Calculated properties

## Sn3ZnO4 [Amm2], sheet, 3 layers
BEEF-vdW results
remark: doubtful
electron affinity (EA): 3.04 eV

## Ra2CaSeO6 [Fm-3m], (110) surface, 5.9 Å film
r2SCAN results
electron affinity (EA): 2.70 eV

## rhombohedral Ga2Al2NP3 [#160], (11-20) surface plane, film thickness 3.7 Å
PBEsol results
electron affinity (EA): 3.59 eV

## rhombohedral Sn4GeTe5 [#166], (11-20) surface plane, film thickness 6.6 Å
HISS results
remark: doubtful: the cells may differ in a second way, such as a distortion that only some of them made, so their differences needn't come from the stated change
electron affinity (EA): 4.37 eV